Simulation summary

1. NiCu3Ti12 (I4/mmm, tetragonal), -1% [110] uniaxial strain: r2SCAN volume 15.5 Å³ per atom
2. Al5Ni4Ta (P4/mmm, tetragonal): PBEsol heat of formation -0.60 eV per atom
3. Ag2AlGaSe4 (I-4), +1.6% biaxial strain in the (001) plane: HSE06@PBE calculated direct band gap 1.757 eV
4. PbCoCu2Se4 (I-42m, tetragonal): PBEsol average DOS within approximately ±0.2 eV of the Fermi level 0.652 states/eV per atom, spin polarisation near the Fermi level -13.97 %, largest atomic spin magnetic moment 1.568 Bohr magnetons
5. Au5CaSi2 (Immm, orthorhombic), +1% [010] uniaxial strain: PBEsol volume 18.6 Å³ per atom
6. InCuPtHf (P4/nmm, tetragonal): r2SCAN density 12.90 g/cm^3, average nearest-neighbour interatomic distance 2.771 Å
7. Ta2Ba3NaO9 (P-3m1, trigonal): HSE06 average DOS within approximately ±0.4 eV of the Fermi level 0.500 states/eV per atom
8. AsS (C2/c, monoclinic), under 4.5 GPa pressure: r2SCAN+D3(BJ) calculated direct band gap 1.551 eV
9. Co2RhTa (P4/mmm, tetragonal), under biaxial strain of -2% in the (100) plane: r2SCAN calculated bandgap energy 0.00 eV
10. Li7BiO6 (R3), on the lattice of Li7NbO6: rVV10 m_e* 0.80 m₀
11. Au3BaSi (P4/nmm, tetragonal): HSE06 calculated bandgap energy 0.00 eV
12. C6N4 (P21/c, monoclinic), under biaxial strain of +0.8% in the (010) plane: r2SCAN+D3(BJ) energy relative to the unstrained structure -0.039 meV/atom, mean in-plane normal stress in the tension-positive convention 0.140 GPa